Computed values

crystal  symmetry  case  method  result  experimental value
Ta3AlC2 MAX phase  -  -  r2SCAN  lattice constant a 3.088 Å; lattice constant c 19.19 Å  a = 3.09, c = 19.15 Å (MAX phase)
SrV3O7  Pmmn  In substituting for V (10-fold site), 1 in 12  r2SCAN  lattice constant a 5.326 Å; lattice constant b 10.58 Å; lattice constant c 5.113 Å; mean distance from the doped site to its nearest neighbour 1.977 Å; change in volume per atom -3.637 %  -
V2CoNi2Si4  P3m1, #156  -  r2SCAN  lattice constant a 3.779 Å; lattice constant c 9.701 Å; density 5.404 g/cm³; mean distance to the nearest neighbour 2.329 Å; shortest distance between two atoms 2.298 Å  -
FrAt  Pm-3m, #221  I_At, 1 in 16  HSE06  lattice constant a 4.796 Å; mean distance from the doped site to its 8 nearest neighbours 4.128 Å; change in volume per atom -0.516 %  -
Ta6S11Br  P31m, #157  close pair  r2SCAN+D3(BJ)  lattice constant a 5.820 Å; lattice constant c 24.09 Å; shortest distance between the two Br atoms 3.360 Å  -
Pt4Ni8Al11Ga  I4/mmm  -  r2SCAN  lattice constant a 5.810 Å; lattice constant c 17.98 Å  -
Nb4NiAs  P4/mcc, #124  Ti_Nb, 1 in 16  r2SCAN  lattice constant a 6.217 Å; lattice constant c 5.048 Å; mean distance from the doped site to its 5 nearest neighbours 2.670 Å; change in volume per atom -0.308 %  -
Zr2RuZn  P4/mmm, #123  Ir_Ru, 1 in 8  r2SCAN  lattice constant a 3.272 Å; lattice constant c 6.686 Å; mean distance from the doped site to its 8 nearest neighbours 2.840 Å; change in volume per atom 0.094 %  -
Hf2ZrTiSe8  P3m1, #156  -  r2SCAN+D3(BJ)  lattice constant a 3.715 Å; lattice constant c 24.57 Å  -
pyrite-type MgSe2  -  Br_Se, 1 in 16  r2SCAN  lattice constant a 6.485 Å; mean distance from the doped site to its 4 nearest neighbours 2.772 Å; change in volume per atom 0.972 %  -
α-RbN3  -  Ra_Rb, 1 in 8  r2SCAN  lattice constant a 6.280 Å; lattice constant c 7.626 Å; mean distance from the doped site to its 8 nearest neighbours 2.988 Å; change in volume per atom 1.457 %  -
Cu2CdO4  I4_1/a, #88  Cl_O, 1 in 16  r2SCAN  lattice constant a 5.731 Å; lattice constant c 9.521 Å; mean distance from the doped site to its 2 nearest neighbours 2.158 Å; change in volume per atom 4.752 %  -
PdAu2Zn6  C2/m, #12  -  r2SCAN  lattice constant a 8.985 Å; lattice constant b 3.760 Å; lattice constant c 8.365 Å; density 11.21 g/cm³; mean distance to the nearest neighbour 2.660 Å; β of the conventional cell 110.6 °  -
In2Al3P2As3  Cm  -  r2SCAN  lattice constant a 13.45 Å; lattice constant b 4.078 Å; lattice constant c 9.989 Å  -
Rh2Zn4GeSi  P-6m2, #187  -  r2SCAN  lattice constant a 4.082 Å; lattice constant c 8.202 Å; density 7.969 g/cm³; mean distance to the nearest neighbour 2.495 Å; shortest distance between two atoms 2.357 Å  -
ScNiAl5  P4/mmm, #123  -  r2SCAN  lattice constant a 4.115 Å; lattice constant c 6.630 Å; density 3.529 g/cm³; mean distance to the nearest neighbour 2.564 Å; mean distance from Sc to its 12 nearest neighbours 2.882 Å  -